Computed values

r2SCAN+rVV10 predicts that amorphous GeSbSe (atomic ratio Ge:Sb:Se = 44:19:37) (remark: a learned potential made the glass; this method failed its lab check; its conductivities tend to be low) has an Allen–Feldman κ at 600 K of 0.197 W/mK. r2SCAN+rVV10 gives amorphous Ge21.2Bi12Si2.1O64.7 (remark: a learned potential made the glass; this method failed its lab check; its conductivities tend to be low) an Allen–Feldman κ at 600 K of 0.558 W/mK. r2SCAN+rVV10 gives amorphous Zn31Mg30In29Ga10 oxide (remark: a learned potential made the glass; this method failed its lab check; its conductivities tend to be low) an Allen–Feldman κ at 100 K of 0.449 W/mK, an Allen–Feldman κ at 150 K of 0.604 W/mK, an Allen–Feldman κ at 200 K of 0.713 W/mK, an Allen–Feldman κ at 250 K of 0.787 W/mK, an Allen–Feldman κ at 400 K of 0.899 W/mK and an Allen–Feldman κ at 500 K of 0.931 W/mK. r2SCAN+rVV10 gives amorphous Sb35As29S36 (remark: a learned potential made the glass; this method failed its lab check; its conductivities tend to be low) an Allen–Feldman κ at 600 K of 0.170 W/mK. r2SCAN+rVV10 predicts that amorphous Ta75Ti25 oxide (remark: a learned potential made the glass; this method failed its lab check; its conductivities tend to be low) has an Allen–Feldman κ at 100 K of 0.386 W/mK, an Allen–Feldman κ at 150 K of 0.528 W/mK, an Allen–Feldman κ at 200 K of 0.630 W/mK, an Allen–Feldman κ at 250 K of 0.706 W/mK, an Allen–Feldman κ at 400 K of 0.835 W/mK and an Allen–Feldman κ at 500 K of 0.878 W/mK. r2SCAN+rVV10 predicts that amorphous Zr50Bi40Nb10 oxide (remark: a learned potential made the glass; this method failed its lab check; its conductivities tend to be low) has an Allen–Feldman κ at 600 K of 0.828 W/mK. r2SCAN+rVV10 predicts that amorphous Hf24.2Sr13.6O62.1 (remark: a learned potential made the glass; this method failed its lab check; its conductivities tend to be low) has an Allen–Feldman κ at 100 K of 0.386 W/mK, an Allen–Feldman κ at 150 K of 0.506 W/mK, an Allen–Feldman κ at 200 K of 0.592 W/mK, an Allen–Feldman κ at 250 K of 0.653 W/mK, an Allen–Feldman κ at 400 K of 0.747 W/mK and an Allen–Feldman κ at 500 K of 0.775 W/mK. r2SCAN+rVV10 gives amorphous Hf26.5Ta5.8O67.6 (remark: a learned potential made the glass; this method failed its lab check; its conductivities tend to be low) an Allen–Feldman κ at 600 K of 0.969 W/mK.